When ruthenium at a substitutional site in diamond-cubic germanium (Fd-3m) (at the measured lattice, charge -1, spin 1/2, about C3v symmetry, nucleus: Ge with 4 Ge at 2.45 Å, 4.08 Å from the atom with the most spin, mean of 3 alike) is calculated with hybrid DFT (HSE06) (remark: sensitive to the k-mesh), the ∫(ρ↑ − ρ↓) dV over the atom's Voronoi cell is 0.035 electrons, the s-orbital spin population in the atom's PAW sphere is 0.011 electrons, the l = 1 component of the spin population in the atom's PAW sphere is 0.011 electrons and the integrated d spin density inside the atomic PAW sphere is 0.001 electrons.
We ran r2SCAN on HSE06 geometries on Au on Si's site next to interstitial Cr in diamond cubic Si (Fd-3m) (charge +1, spin 1, about C3v symmetry, nucleus: Cr with 9 Si at 2.49 to 2.77 Å and 1 Au at 2.59 Å, part of the defect and with the most spin) (remark: may be spin-contaminated) and found that its ∫(ρ↑ − ρ↓) dV over the atom's Voronoi cell is 3.373 electrons.
We ran PBEsol on HSE06 geometries on the indium-copper pair (In(Hf)–Cu(i)) in m-hafnia (charge -1, spin 1/2, about C1 symmetry, nucleus: Hf with 7 O at 2.08 to 2.30 Å and 1 Cu at 2.58 Å, 2.58 Å from the atom with the most spin) (remark: this charge is never the stable one) and found that its ∫(ρ↑ − ρ↓) dV over the atom's Voronoi cell is 0.141 electrons.
When Cl on C's site next to Ti on Si's site in 4H-SiC (P63mc) (4H polytype, charge +1, spin 1, on the quasi-cubic site of C and the quasi-cubic site of Si, about Cs symmetry, nucleus: C with 4 Si at 1.86 to 1.89 Å, 6.72 Å from the atom with the most spin, mean of 2 alike) is calculated with r2SCAN on HSE06 geometries (remark: the ground state is unsure), the ∫(ρ↑ − ρ↓) dV over the atom's Voronoi cell is 0.017 electrons.
When a chromium dopant on a germanium site in argutite (germania) (charge 0, spin 1, about D2h symmetry, nucleus: Ge with 6 O at 1.86 to 1.91 Å, 2.87 Å from the atom with the most spin, mean of 2 alike) is calculated with r2SCAN on HSE06 geometries, the ∫(ρ↑ − ρ↓) dV over the atom's Voronoi cell is 0.009 electrons.
When the fluorine-vacancy pair (F(O)–v(O)) in bixbyite yttria (charge 0, spin 1/2, about C1 symmetry, nucleus: Y with 5 O at 2.21 to 2.36 Å, 3.88 Å from the atom with the most spin) is calculated with hybrid DFT (HSE06), the ∫(ρ↑ − ρ↓) dV over the atom's Voronoi cell is 0.041 electrons, the s-orbital spin population in the atom's PAW sphere is -0.002 electrons, the l = 1 component of the spin population in the atom's PAW sphere is 0.009 electrons, the integrated d spin density inside the atomic PAW sphere is 0.008 electrons and the f-orbital spin population in the atom's PAW sphere is 0.002 electrons.
We ran r2SCAN on HSE06 geometries on tungsten at an interstitial site in wurtzite gallium(III) nitride (P6_3mc) (charge +1, spin 1/2, about Cs symmetry, nucleus: Ga with 4 N at 1.89 to 1.98 Å and 1 W at 2.71 Å, 2.71 Å from the atom with the most spin) and found that its ∫(ρ↑ − ρ↓) dV over the atom's Voronoi cell is 0.018 electrons.
We ran PBEsol on HSE06 geometries on a tantalum dopant on an aluminum site in wurtzite aluminum nitride (P6_3mc) (charge +1, spin 1/2, about Cs symmetry, nucleus: Ta with 5 N at 1.96 to 2.78 Å, part of the defect and with the most spin) and found that its ∫(ρ↑ − ρ↓) dV over the atom's Voronoi cell is 0.600 electrons.
When the tungsten-vacancy pair (W(Hf)–v(O)) in ordered Hf0.5Zr0.5O2 (Pc) (polar orthorhombic phase, Hf and Zr in alternate (001) planes, charge -1, spin 1/2, on the O site with 1 Hf and 2 Zr at a mean 2.11 Å, about C1 symmetry, nucleus: Hf with 7 O at 2.04 to 2.25 Å, 3.43 Å from the atom with the most spin) is calculated with DD-PBE0 on HSE06 geometries (remark: this charge is never the stable one; the ground state is unsure), the ∫(ρ↑ − ρ↓) dV over the atom's Voronoi cell is 0.003 electrons.
We ran r2SCAN on HSE06 geometries on a germanium dopant on a phosphorus site in zinc-blende gallium(III) phosphide (charge 0, spin 1/2, about C1 symmetry, nucleus: P with 4 Ga at 2.35 to 2.37 Å, 3.83 Å from the atom with the most spin) (remark: sensitive to the k-mesh) and found that its ∫(ρ↑ − ρ↓) dV over the atom's Voronoi cell is 0.029 electrons.
We ran hybrid DFT (HSE06) on the gallium-tin pair (Ga(Si)–Sn(Si)) in α-quartz silicon dioxide (P3_221) (charge 0, spin 1/2, about C1 symmetry, nucleus: Si with 4 O at 1.60 to 1.62 Å, 4.68 Å from the atom with the most spin) and found that its ∫(ρ↑ − ρ↓) dV over the atom's Voronoi cell is 0.000 electrons.
When the titanium-vacancy pair (Ti(Zr)–v(O)) in monoclinic zirconium dioxide (charge +1, spin 1/2, on the O site with 3 Zr at a mean 2.09 Å, about C1 symmetry, nucleus: Ti with 6 O at 1.95 to 2.33 Å, part of the defect and with the most spin) is calculated with DD-PBE0 on HSE06 geometries, the ∫(ρ↑ − ρ↓) dV over the atom's Voronoi cell is 0.859 electrons.
When the magnesium-yttrium pair (Mg(Al)–Y(Al)) in corundum (aluminum oxide) (charge 0, spin 1/2, about C1 symmetry, nucleus: Al with 6 O at 1.80 to 1.99 Å, 1.97 Å from the atom with the most spin) is calculated with hybrid DFT (HSE06), the ∫(ρ↑ − ρ↓) dV over the atom's Voronoi cell is -0.008 electrons, the s-orbital spin population in the atom's PAW sphere is -0.002 electrons, the l = 1 component of the spin population in the atom's PAW sphere is -0.003 electrons and the integrated d spin density inside the atomic PAW sphere is -0.002 electrons.
When Ag on C's site in C (Fd-3m) (charge 0, spin 3/2, about Td symmetry, nucleus: Ag with 12 C at 1.90 to 2.58 Å, part of the defect and with the most spin) is calculated with hybrid DFT (HSE06), the ∫(ρ↑ − ρ↓) dV over the atom's Voronoi cell is 0.527 electrons, the s-orbital spin population in the atom's PAW sphere is -0.016 electrons, the l = 1 component of the spin population in the atom's PAW sphere is 0.162 electrons, the integrated d spin density inside the atomic PAW sphere is 0.286 electrons and the f-orbital spin population in the atom's PAW sphere is 0.007 electrons.
We ran r2SCAN on HSE06 geometries on the nitrogen-silicon pair (N(O)–Si(La)) in hexagonal lanthana (P-3m1) (charge -1, spin 1/2, on the O site with 4 La at a mean 2.39 Å, about C1 symmetry, nucleus: La with 7 O at 2.32 to 2.74 Å, 6.71 Å from the atom with the most spin) (remark: this charge is never the stable one; the cell is far too small for this state) and found that its ∫(ρ↑ − ρ↓) dV over the atom's Voronoi cell is 0.007 electrons.
We ran hybrid DFT (HSE06) on a niobium dopant on a magnesium site in B1 magnesia (charge +2, spin 1/2, about D4h symmetry, nucleus: Nb with 6 O at 2.00 to 2.09 Å, part of the defect and with the most spin) and found that its ∫(ρ↑ − ρ↓) dV over the atom's Voronoi cell is 0.761 electrons, its s-orbital spin population in the atom's PAW sphere is 0.005 electrons, its l = 1 component of the spin population in the atom's PAW sphere is 0.006 electrons and its integrated d spin density inside the atomic PAW sphere is 0.755 electrons.
When the nitrogen-vacancy pair (N(O)–v(In)) in bixbyite indium(III) oxide (charge +1, spin 1/2, on the In site with 6 O at a mean 2.19 Å, about C1 symmetry, nucleus: In with 5 O at 2.08 to 2.22 Å, 3.43 Å from the atom with the most spin) is calculated with PBEsol on HSE06 geometries (remark: this charge is never the stable one), the ∫(ρ↑ − ρ↓) dV over the atom's Voronoi cell is 0.005 electrons.
When an antimony dopant on a hafnium site in hafnium orthosilicate (HfSiO4) (I4_1/amd) (charge 0, spin 1/2, about D2d symmetry, nucleus: Si with 4 O at 1.62 Å, 3.01 Å from the atom with the most spin, mean of 2 alike) is calculated with PBEsol on HSE06 geometries (remark: this charge is never the stable one), the ∫(ρ↑ − ρ↓) dV over the atom's Voronoi cell is 0.006 electrons.
When Zr on Ga's site in zinc-blende GaAs (F-43m) (charge 0, spin 1/2, about D2 symmetry, nucleus: Ga with 4 As at 2.44 to 2.46 Å, 4.06 Å from the atom with the most spin, mean of 4 alike) is calculated with PBEsol on HSE06 geometries, the ∫(ρ↑ − ρ↓) dV over the atom's Voronoi cell is 0.018 electrons.
When a vacancy of O next to a vacancy of O in ZrSiO4 (I41/amd) (charge +1, spin 1/2, about C2v symmetry, nucleus: Si with 4 O at 1.63 to 1.65 Å, 5.47 Å from the atom with the most spin, mean of 2 alike) is calculated with DD-PBE0 on HSE06 geometries, the ∫(ρ↑ − ρ↓) dV over the atom's Voronoi cell is 0.003 electrons.